Simulation summary

niobium in Im-3m, tungsten–vacancy pair (V_Nb–W_Nb), ground-state configuration along the migration path | GGA-PBEsol (remark: a rival form or path lies close; this method missed its lab check) | lowest principal value of the force dipole tensor (positive when it dilates the crystal): -11.3 eV | P2, elastic dipole tensor eigenvalue with P1 ≤ P2 ≤ P3 (positive for expansion): -11.3 eV | maximum eigenvalue of the elastic dipole tensor Pij (positive = expansive): -11.0 eV